1. La5O2NS4 (C2/m), (201) surface, ending in S over O, from the bulk band edges: DFT (r2SCAN) conduction band minimum below the vacuum level 3.28 eV
2. Rb5InPb8 (R-3m, rhombohedral), (10-11) face, top layer a half-occupied layer of Rb, then Rb and Pb, from the bulk band edges: hybrid DFT (HSE06) IP 2.46 eV
3. Nb7B4C4 (Immm), (001) surface, ending in NbC over NbC and Nb: DFT (r2SCAN) C surface-atom displacement along the outward normal, referenced to the slab center -0.01 angstrom, Nb surface-atom displacement along the outward normal, referenced to the slab center -0.11 angstrom
4. Ca2MgMoO6 (P21/c, monoclinic), (10-1) face, top layer O, then O and O: DFT (r2SCAN) surface formation energy 1.36 J/m²
5. ordered CuIn0.5Al0.5Se0.5S1.5 (P1, triclinic), (100) face, top layer Cu, then S and Cu, from the bulk band edges: hybrid DFT (HSE06) conduction band minimum below the vacuum level 4.07 eV
6. TlHgGaF6 (P312), Tl on Hg's site: r²SCAN with HSE06 band edges charge-state transition level (+/-) referenced to the VBM 1.77 eV, charge-state transition level (+/-) under the CBM 2.13 eV
7. LiCuCO3 (P21/c, monoclinic), point defect v_Cu: r²SCAN with HSE06 band edges (remark: further charges may be stable) zero-phonon line (ZPL) for electron capture at q = 0 2.55 eV, d_FC (electron capture, initial charge state 0) 0.67 eV, mean energy of the phonons coupled to electron capture by a center of charge 0 90 meV, classical activation energy for non-radiative electron capture by a centre of charge 0 1.32 eV, luminescence band maximum for radiative capture of an electron by the defect with charge 0 1.88 eV, 300 K emission peak width (FWHM) for capture of a CBM electron by the 0 charge state 0.60 eV
8. K2OsCOBr5 (Pnma, orthorhombic), (001) face, top layer O, then Br, C, Br, Br and 2 K, from the bulk band edges: r²SCAN+rVV10 conduction band minimum below the vacuum level 5.49 eV
9. Hf2NbSi2 (P4/mbm), (201) surface, ending in Si over Hf: DFT (r2SCAN) work function 4.29 eV
10. ordered Ga1.75Al0.25O3 (P-1, triclinic), point defect Cl_O, lattice site 2i, frac. coords [0.2, 0.47, 0.7]: hybrid DFT (HSE06) charge-state transition level (+/0) referenced to the VBM 4.34 eV, charge-state transition level (+/0) under the CBM 0.04 eV
11. 4H-carborundum (P63mc, hexagonal), Ti_Si–Cl_C complex: hybrid DFT (HSE06) (remark: shallow levels aren't counted) highest stable charge state 3 e, most negative thermodynamically stable charge state -1 e
12. diamond cubic elemental silicon, point defect Co_Si: r²SCAN with HSE06 band edges photoluminescence linewidth at 300 K for recombination of a valence-band hole with the defect in charge state -1 0.31 eV